First-principles data

At the rev-vdW-DF2 level, NaPbP (P63mc) shows a magnetic moment of 0.0 μB per atom.

According to r2SCAN+U, Tl2TiO3 (Pnma) has a formation energy of -2.1 eV per atom.

According to r2SCAN, a (111)-oriented surface of Ag4AsPS6 (Cm, no. 8) has a surface energy of 0.2 J/m².

According to PBEsol, Th5As4Se (I4/m) has a magnetic moment of 0.0 μB per atom.